Simulation summary

BaAg2Sb2 in P4/nmm / r²SCAN+rVV10 / G-modulus: 21 GPa / Young's modulus: 56 GPa
β-gallium oxide hydroxide in Pmn21, #31 / DFT (r2SCAN) / G-modulus: 101 GPa / Young's modulus: 249 GPa
MnCo4Ge6 (manganese cobalt germanide) in I-42m, #121 / DFT (r2SCAN) / G-modulus: 72 GPa / Young's modulus: 186 GPa
Na2Mg3Br8 (sodium magnesium bromide) in R-3m, #166 / DFT (r2SCAN) / G-modulus: 10 GPa / Young's modulus: 26 GPa